Calculated properties

Compound; Space group; Case; Functional; Remark; Result
trigonal ordered Sn0.2Si0.8C; P3m1; -; DFT-PBEsol; without LO-TO splitting; ω_max(Γ) 915 1/cm
tetragonal Hf2ZrTi2N5; I4/mmm; +1.5% biaxial (001) strain at constant perpendicular cell length; DFT (LDA); -; density of electronic states g(E) within roughly 0.2 eV on either side of the Fermi level 0.410 states/eV per atom